First-principles data

Calculations on Ti₃Ba₂O₈ in P4bm with r2SCAN yield an average volume per atom of 17 Å³/atom.

With r2SCAN+rVV10, we obtain for Ba₃GeO in Pnma an average volume per atom of 30 Å³/atom.

With r2SCAN, we obtain for Li₄BN₅ in C2/m an average volume per atom of 11 Å³/atom.

Calculations on CdSrSi in P4/nmm with rev-vdW-DF2 yield an average volume per atom of 25 Å³/atom.